extra Y atom in fluorosilicate glass (SiOF) with 7% F, mean over the most stable site of each cell
functional: PBEsol on r²SCAN geometries
remark: not checked against measurements; the glass is a bond-switching model; charge or spin leaves the guest in some cells
transition level above valence band (+1/0): 4.76 eV

Ta4Pd3Te16 [C2/m], r2SCAN structure, axes b < c < a
functional: LAK
remark: without dispersion, so weakly bound layers or chains may lie too far apart
mean Fermi velocity: 3.79 ×10⁵ m/s

phosphorus diffusing along a symmetric Σ3 (112)[1-10] tilt boundary in FCC iridium
functional: DFT (r2SCAN)
remark: this method missed its lab check
migration barrier of the pair of substitutional P and a vacancy on Ir sites (along [1-10]): 1.44 eV
migration barrier of the pair of substitutional P and a vacancy on Ir sites (along [11-1]): 1.66 eV
migration barrier of the P interstitial or interstitialcy (along [1-10]): 1.16 eV
migration barrier of the P interstitial or interstitialcy (along [11-1]): 3.44 eV

the aqueous conversion of [Ti(HPO4)2(OH)2(H2O)]²⁻ (distorted octahedral, singlet, ligand bound by 3 phosphoryl O, protonated at phosphoryl O ×2) to [Ti(HPO4)2(OH)2]²⁻ (octahedral, singlet, ligand bound by 4 phosphoryl O, protonated at phosphoryl O ×2), balanced by liquid water; ligand, in any protonation state: phosphate
functional: PBE0-D3(BJ)/SMD//B3LYP-D4 with no outer waters
remark: not checked against measurements
standard Gibbs energy change at 25 °C: -7.3 kJ/mol

4H-SiC [P63mc], Mg_Si-B_Si pair, 4H polytype, charge -2, spin 1/2, on the quasi-cubic site of Si and the quasi-cubic site of Si, about C1 symmetry, nucleus: Si with 4 C at 1.87 to 1.90 Å, 4.36 Å from the atom with the most spin
functional: r²SCAN on HSE06 geometries
net spin on the atom (in its Voronoi cell): 0.013 electrons

thermal ALD of copper on the (111) surface of Cu from [Cu(N,N'-dimethylacetamidinate)]2 and then Al(CH3)3, doses: 10 Pa for 2 s then 100 Pa for 10 s, with 5 s purges, Me-amd: N,N'-dimethylacetamidinate
functional: a mean-field microkinetic model on rev-vdW-DF2 (worse than guessing on published processes)
remark: this model missed its lab check; the precursor already loosens a ligand as it lands; the model has no sink for the precursor's carbon, so any that stays limits growth; unlimited, CVD-like growth from an endless supply of gas, with solid C favoured; not yet steady
net Cu growth per cycle (200 °C): 140 atoms/nm²

ligand redistribution TaH2F3(g) + SiH4(g) → TaH3F2(g) + SiH3F(g)
functional: r²SCAN-D4//ωB97X-D3(BJ)
remark: not checked against measurements
reaction enthalpy at 298 K: 58.0 kJ/mol

the aqueous cleavage of the Si-Ge bond of SiH2(GeH3)-GeH3 (a cluster model of SiGe) by HF2⁻, 6 further explicit waters, etchant at 1 mol/L, associative path
functional: LC-ωPBE-D3(BJ)/SMD//B3LYP-D4
remark: this method missed its lab check; rough, as its top isn't a saddle; ωB97M-V's barriers for Ge and SiGe are far above those from measured etch rates
Gibbs energy barrier at 25 °C (largest rise from the reactants or any minimum reached first): 106.0 kJ/mol
log10 of the Eyring rate per bond in s⁻¹ (25 °C, 1 mol/L of etchant): -5.8

RhCl(PF3)2(ads) → Rh(PF3)2(ads) + Cl(ads) on Rh(211) at a CH3 precoverage of 7.9 nm⁻², in-plane cell area 1.78 nm²
functional: rev-vdW-DF2
remark: this method missed its lab check on clean surfaces' barriers; the barrier may be too high, as the path starts above the reactants' lowest state; the saddle has no imaginary mode on a rigid slab; the layer rearranges into a higher form than its reference, and a lower one may exist; the search may have missed a lower arrangement of the layer; the clean surface's value is doubtful
energy of the transition state less that on the clean surface, both relative to the gas: 3.82 eV

N on O's site near the interface of amorphous HfO2 on amorphous InGaZn4O7, 5.5 Å into the amorphous HfO2 from interface 2, at a site bonded to 4 Hf
functional: hybrid DFT (HSE06)
remark: one site in one model; one charge is only metastable; includes a wider rearrangement of the stack; not converged with the cell's size; this method missed its lab check
transition level above valence band of amorphous HfO2 (+2/+1): 2.37 eV
transition level below conduction band of amorphous HfO2 (+2/+1): 3.18 eV
transition level above valence band of amorphous InGaZn4O7 (+1/0): 2.77 eV
transition level below conduction band of amorphous InGaZn4O7 (+1/0): -0.29 eV
transition level above valence band of amorphous HfO2 (+1/0): 2.63 eV
transition level below conduction band of amorphous HfO2 (+1/0): 2.93 eV

Si vacancy near the interface of pseudomorphic Si0.5Ge0.5 on Si(001), 4.8 Å into the Si from interface 1, at a site bonded to 4 Si, Fermi level at the VBM of Si0.5Ge0.5, against Si
functional: DFT (r2SCAN)
remark: one site in one model; a nearby site is lower; a lower state of another sort isn't counted; not checked against measurements
formation energy (charge +2): 4.82 eV

hydrogenated amorphous silicon-carbon alloy (a-SiC:H) with 42 at.% H (model composition Si40C44H60), reaction Si-H + H2S → Si-SH + H2 of one molecule with one Si-H bond, for a single site chosen for its low-energy transition state, bond length 1.5 Å, the Si under attack bound to 1 H and 3 C and the departing H to 1 Si
functional: rev-vdW-DF2 on r²SCAN+rVV10 geometries
remark: the same calculation in r2SCAN+rVV10 missed its lab check on reaction energies; the glass is a bond-switching model
reaction energy (from the free gas and the empty glass, with the by-product removed to the gas, negative if favourable): -0.48 eV

alpha-quartz SiO2, Zr_Si-Al_Si pair, most stable configuration of each charge state
functional: DD-r²SCAN
remark: not checked against measurements
relaxation volume (charge 0): 26.2 Å³

reaction MoH2Cp2* → MoH2(Cp)* + (Cp)* on Mo(110) precovered with 4.6 NH per nm², in-plane cell area 1.75 nm²
functional: harmonic transition-state theory on rev-vdW-DF2
remark: this method missed its lab check on clean surfaces' barriers; an adsorbate's ring lies on the surface, and has nearly left its metal; may be too fast, as any rise to the separated fragments isn't counted
log10 of the forward rate constant in s⁻¹ (200 °C): 8.8
log10 of the forward rate constant in s⁻¹ (300 °C): 9.6
log10 of the forward rate constant in s⁻¹ (400 °C): 10.1

WSi2 [I4/mmm], Cl bound to the Si vacancy, chlorine with 5 W and 5 Si in its coordination shell
functional: DFT (r2SCAN)
vibrational energy ħω of Cl in the fixed host (lowest of three modes): 30 meV
vibrational energy ħω of Cl in the fixed host (middle of three modes): 30 meV
vibrational energy ħω of Cl in the fixed host (highest of three modes): 36 meV

a-InZnO (In:Zn = 5:1), O atom (neighbours In at 2.17 Å (which has 6 O), In at 2.18 Å (4 O), In at 2.21 Å (6 O), In at 2.25 Å (5 O); 2.41 Å from the defect) at an O vacancy (charge 0; the missing O was bonded to 4 In; nearest metals In at 1.9 Å, In at 1.9 Å, In at 2.3 Å, In at 2.4 Å and In at 3.8 Å)
functional: LAK on r²SCAN geometries
remark: such values missed their lab check; a learned potential made the glass; it may ionize in a larger cell
quadrupole coupling C_Q of ¹⁷O: 1.63 MHz
field-gradient asymmetry η: 0.50